the reaction cyclo[C(CH(CH3)2)CH2CH2C(CH3)CHCH]* → cyclo[C(CH(CH3)2)CHCH2C(CH3)CHCH]* + H* on Ru(0001) / rev-vdW-DF2 / C-H distance in the transition state (breaking bond): 1.48 Å / magnitude of the transition state's imaginary frequency (rigid slab): 903 cm-1 / net Bader charge on the adsorbate in the transition state: -0.36 e / zero-point correction to the forward barrier: -0.10 eV